Computed values

At the RPBE on r2SCAN geometries level, Nb-site Mg in amorphous NbN (mean over sites) (remark: not checked against measurements; a learned potential made the glass; only 2 sites gave a value; sites were chosen for an easy hop of the host's atom) shows an impurity–vacancy binding energy with a neighboring V_Nb (positive values mean attraction) of 0.08 eV, a migration barrier into a neighboring Nb vacancy of 0.74 eV and an excess activation energy of vacancy-mediated hopping over Nb's own (hop barrier difference less vacancy binding) of -1.52 eV.